Task: estimate the PBEsol result for the neutral Ni vacancy (V$_\text{Ni}$) (site 2 of 2) in Ni$_3$O$_4$ [Cmmm] (28 atoms/cell) (remark: doubtful).
Answer: D(E) averaged from about 0.4 eV below to about 0.4 eV above E$_F$ 0.434 states/eV per atom, total spin moment per cell 0.021 μB and largest local spin magnetic moment μ$_{spin}$ 1.212 μB

Q: What does r2SCAN+D3(BJ) give for an I substitutional on S (I$_\text{S}$) in FIrS [R3m] (1 in every 16 substituted)?
A: The total spin moment per cell is 1 μB and the largest local spin magnetic moment μ$_{spin}$ is 0.163 μB.

Task: estimate the SOGGA result for a Ta substitutional on Ca (Ta$_\text{Ca}$) in CaO$_4$W [C2/c] (1 in every 4 substituted) (remark: doubtful).
Answer: total spin moment per cell 0.001 μB and largest local spin magnetic moment μ$_{spin}$ 0.000 μB

Q: What does r2SCAN+SOC give for neutral La on the Al site (La$_\text{Al}$) in AlCu$_3$La$_2$ [P6$_3$/mmc] (36-atom simulation cell, with respect to the elemental phases) (remark: doubtful: it includes the strain energy of another functional's geometry)?
A: The formation enthalpy is 2.76 eV.

Q: What does PET-MAD-S 1.6 (machine-learned potential) give for AlPt$_5$ [Cmmm]?
A: The polycrystalline shear modulus in the Voigt-Reuss-Hill approximation is 71.48 GPa, the Young's modulus (Voigt–Reuss–Hill average) is 193.0 GPa, the Poisson's ratio (Voigt–Reuss–Hill average) is 0.350, the speed of sound (longitudinal, polycrystalline) is 4.088 km s⁻¹, the polycrystalline transverse sound velocity is 1.965 km s⁻¹ and the Debye characteristic temperature from elastic data is 266.8 K.

Task: estimate the r2SCAN+SOC result for a neutral Zn vacancy (site 3 of 3) in Zn12In [C2/m] (26-atom cell, In-rich) (remark: doubtful: it includes the strain energy of another functional's geometry).
Answer: formation enthalpy 0.13 eV

Q: What does SCAN give for the neutral As vacancy (V$_\text{As}$) (site 1 of 3) in Al$_5$As$_5$GaP [R3] (24 atoms/cell) (remark: doubtful)?
A: The total spin moment per cell is 1 μB.

Q: What does PBEsol give for a (10$\bar{1}$1)-oriented film of Ag$_6$Mg$_8$Sn (~13 Å thick, indexed on the ordered crystal's axes, outermost Ag replaced by Pd)?
A: The D(E) averaged from about 0.2 eV below to about 0.2 eV above E$_F$ is 0.404 states/eV per atom.

Q: What does MACE-MPA-0 (machine-learned potential) give for the (100) face of InNi$_2$Pu$_2$ [P4/mbm] (7.1 Å slab) (remark: not the ground state)?
A: The E$_{surf}$ is 1.16 J m-2.

Task: estimate the r²SCAN result for Br substituting for Fe (site 2 of 2) in FeSi2 [Cmce] (1 in 16).
Answer: calculated occupied-unoccupied gap 0.193 eV

Task: estimate the PET-OMAD-S+D3(BJ) (machine-learned potential) result for a two-dimensional crystal of BrH$_2$Lu [R$\bar{3}$m] (2 layers thick).
Answer: cleaving energy 0.49 J m-2

Task: estimate the BEEF-vdW result for neutral P on the Ga site (P$_\text{Ga}$) (site 6 of 8) in ordered GaP$_{0.25}$As$_{0.75}$ [P3m1] (48 atoms/cell) (remark: doubtful).
Answer: total spin moment per cell 0.124 μB and largest local spin magnetic moment μ$_{spin}$ 0.022 μB

Q: What does LDA give for the (100) face of MnPRb [P4/nmm] (13.4 Å slab)?
A: The magnetic moment per atom is 0.68 μB/atom.

Q: What does vdW-DF3-opt1 give for a Re substitutional on Cu (Re$_\text{Cu}$) in AlCu$_2$Ti [Fm$\bar{3}$m] (1 in every 16 substituted)?
A: The D(E) averaged from about 0.4 eV below to about 0.4 eV above E$_F$ is 0.440 states/eV per atom.

Q: What does r²SCAN give for a neutral Cd-on-Pb antisite in PbCd3S4 [Pm] (32-atom cell)?
A: The average outward movement of the atoms coordinating the defect site is -0.235 Å and the max. displacement of host atoms is 0.442 Å.

Task: estimate the PET-OMat-S (machine-learned potential) result for Ag2In2STe2Se [C2, no. 5].
Answer: polycrystalline shear modulus in the Voigt-Reuss-Hill approximation 13.52 GPa, Young's modulus (Voigt–Reuss–Hill average) 36.41 GPa, highest Γ-point phonon frequency of the simulation cell 262.3 1/cm, ΔE$_{mix}$ vs. C2 Ag$_2$In$_2$STe$_3$ and C2 Ag$_2$In$_2$SSe$_3$ 8.537 meV/atom, Poisson's ratio (Voigt–Reuss–Hill average) 0.346 and speed of sound (longitudinal, polycrystalline) 3.243 km s⁻¹